[r2SCAN+rVV10] Ru(0001)-(1×1)-H with H in all fcc hollows, surface Ru atom (bonded to 2 H and 9 Ru, and to N of the adsorbate; 0.1 Å above the adsorbate-free surface's top heavy atom; one of 3 alike) beside adsorbed atomic N, coverage 0.99 per nm² (remark: at best metastable, as a reacted form is lower; a bond of the surface opens): shortest bond length Ru-H = 1.86 Å, longest bond length Ru-H = 1.87 Å, shortest bond length Ru-Ru = 2.61 Å, longest bond length Ru-Ru = 2.75 Å, bond length Ru-N (to the adsorbate) = 1.95 Å